Simulation summary

Ba5BiSc2O7 in #123 was studied in r²SCAN, where its formation energy per atom equals -2.97 eV per atom.
Within r2SCAN+rVV10, LiAcMo6Se6S2 in P1 is found to have a compression modulus of 82 GPa.